First-principles data

We ran r2SCAN on BaYb₂Mo₄O₁₆ (C2/c) and found that its magnitude of the spin contribution to the ytterbium magnetic moment in the presence of SOC is 0.87 μB and its total spin magnetization with SOC is 1.83 μB per formula unit. We ran r2SCAN on Ag3ReBr2F6 (C2/m) and found that its magnitude of the spin contribution to the rhenium magnetic moment in the presence of SOC is 0.90 μB. We ran r2SCAN+rVV10 on Cs₂PaBr₆ (Fm3̄m) and found that its magnitude of the spin contribution to the protactinium magnetic moment in the presence of SOC is 0.89 μB and its total spin magnetization with SOC is 0.94 μB per formula unit. We ran r2SCAN on La₃Ce₂UN₆ (C2/m) and found that its magnitude of the spin contribution to the cerium magnetic moment in the presence of SOC is 0.57 μB and its magnitude of the spin contribution to the uranium magnetic moment in the presence of SOC is 0.61 μB. When BaNiPuS₃ (Cmcm) is calculated with r2SCAN, the magnitude of the spin contribution to the nickel magnetic moment in the presence of SOC is 0.65 μB, the magnitude of the spin contribution to the plutonium magnetic moment in the presence of SOC is 4.24 μB and the total spin magnetization with SOC is 3.85 μB per formula unit. When RbCdUBr₆ (P3̄1c) is calculated with r2SCAN+U, the magnitude of the spin contribution to the uranium magnetic moment in the presence of SOC is 2.68 μB and the total spin magnetization with SOC is 2.90 μB per formula unit. We ran r2SCAN+rVV10 on TlPdCl₆ (C2/m) and found that its magnitude of the spin contribution to the palladium magnetic moment in the presence of SOC is 0.47 μB. We ran r2SCAN on Na₂RuOsO₆ (P2₁/c) and found that its magnitude of the spin contribution to the ruthenium magnetic moment in the presence of SOC is 1.15 μB, its magnitude of the spin contribution to the osmium magnetic moment in the presence of SOC is 0.90 μB and its total spin magnetization with SOC is 0.13 μB per formula unit. We ran r2SCAN+rVV10 on KRhUSe₃ (Cmcm) and found that its magnitude of the spin contribution to the rhodium magnetic moment in the presence of SOC is 0.27 μB and its magnitude of the spin contribution to the uranium magnetic moment in the presence of SOC is 1.42 μB. When Tl₃Hg₂USe₆ (C2/m) is calculated with r2SCAN+rVV10, the magnitude of the spin contribution to the uranium magnetic moment in the presence of SOC is 1.28 μB. When K₃CePu₂Se₆ (C2/m) is calculated with r2SCAN+rVV10, the magnitude of the spin contribution to the cerium magnetic moment in the presence of SOC is 1.01 μB, the magnitude of the spin contribution to the plutonium magnetic moment in the presence of SOC is 4.66 μB and the total spin magnetization with SOC is 10.71 μB per formula unit. We ran r2SCAN+rVV10 on PuIBrF (R3m) and found that its magnitude of the spin contribution to the plutonium magnetic moment in the presence of SOC is 4.31 μB and its total spin magnetization with SOC is 4.84 μB per formula unit. We ran r2SCAN on FePt₄Zn₃ (Pmma) and found that its magnitude of the spin contribution to the iron magnetic moment in the presence of SOC is 3.41 μB and its total spin magnetization with SOC is 3.87 μB per formula unit. When diytterbium triselenide (Yb₂Se₃) (Fddd) is calculated with r2SCAN+rVV10, the magnitude of the spin contribution to the ytterbium magnetic moment in the presence of SOC is 0.56 μB. We ran r2SCAN on Ca₂TiPt₄Ga₃ (P4̄m2) and found that its magnitude of the spin contribution to the titanium magnetic moment in the presence of SOC is 0.20 μB. When FeNiRh₂Pt (P2₁/m) is calculated with r2SCAN, the magnitude of the spin contribution to the iron magnetic moment in the presence of SOC is 3.28 μB and the magnitude of the spin contribution to the nickel magnetic moment in the presence of SOC is 0.89 μB. We ran r2SCAN on MnAgAu₄Al₂ (R3̄m) and found that its magnitude of the spin contribution to the manganese magnetic moment in the presence of SOC is 4.02 μB. When TlAgPuCl₅ (C2/c) is calculated with r2SCAN+U, the magnitude of the spin contribution to the plutonium magnetic moment in the presence of SOC is 4.56 μB and the total spin magnetization with SOC is 4.86 μB per formula unit. We ran r2SCAN+rVV10 on Tl₃La₂UTe₆ (C2/m) and found that its magnitude of the spin contribution to the uranium magnetic moment in the presence of SOC is 2.62 μB. We ran r2SCAN+rVV10 on KPu₂Br₈ (P1̄) and found that its magnitude of the spin contribution to the plutonium magnetic moment in the presence of SOC is 4.20 μB and its total spin magnetization with SOC is 8.72 μB per formula unit. We ran r2SCAN on Rh₂SbO₆ (P4₂/mnm) and found that its magnitude of the spin contribution to the rhodium magnetic moment in the presence of SOC is 0.26 μB and its total spin magnetization with SOC is 0.98 μB per formula unit. When TlMnPaSe₄ (P2₁/m) is calculated with r2SCAN+rVV10, the magnitude of the spin contribution to the manganese magnetic moment in the presence of SOC is 3.98 μB and the magnitude of the spin contribution to the protactinium magnetic moment in the presence of SOC is 0.14 μB. When Ra₂NiTaO₆ (Fm3̄m) is calculated with r2SCAN+U, the magnitude of the spin contribution to the nickel magnetic moment in the presence of SOC is 1.56 μB and the total spin magnetization with SOC is 1.04 μB per formula unit. When thallium iron trichloride (TlFeCl₃) (C2/c) is calculated with r2SCAN+U+rVV10, the magnitude of the spin contribution to the iron magnetic moment in the presence of SOC is 3.58 μB.